Within r2SCAN on HSE06 geometries, the Mg–Ti complex (Mg$_\text{Al}$–Ti$_\text{Al}$) in wurtzite aluminum nitride (charge +1, spin 1/2, about Cs symmetry, nucleus: Al with 4 N at 1.89 Å, 2.87 Å from the atom with the most spin) is found to have a ²⁷Al quadrupolar coupling constant of 1.27 MHz and a net spin within the atom's Voronoi cell of -0.004 electrons. Within DD-PBE0 on HSE06 geometries, Hf on Al's site next to Hf on Al's site in θ-Al2O3 [C2/m] (charge +1, spin 1/2, on the Al site with 6 O at a mean 1.93 Å and the Al site with 6 O at a mean 1.93 Å, about Cs symmetry, nucleus: Al with 4 O at 1.74 to 1.78 Å, 3.25 Å from the atom with the most spin, mean of 2 alike) is found to have a ²⁷Al quadrupolar coupling constant of 4.94 MHz and a net spin within the atom's Voronoi cell of 0.002 electrons.